Computed values

PET-OMat-S (machine-learned potential) predicts that Al1 Pt8 (space group I4/mmm) has a volume per atom of 15.3 A^3/atom.
HSE06 hybrid DFT gives Al4 Cu1 Ni2 (space group R3m) a density of states within about 0.2 eV of the Fermi energy of 0.302 states/eV per atom.
optPBE-vdW predicts that Fe1 Mn1 Si1 (space group P3m1) (remark: not the ground state) has a maximum spin magnetic moment on a single atom of 2.173 μB.
PBEsol+DMFT predicts that the orthorhombic BaVS3 (010) surface (22.8 Å thick film) has a largest paramagnetic-state d-shell local moment at long times of 0.856 μB, a largest instantaneous d-shell magnetic moment of 1.876 μB and an effective mass enhancement of 1.756.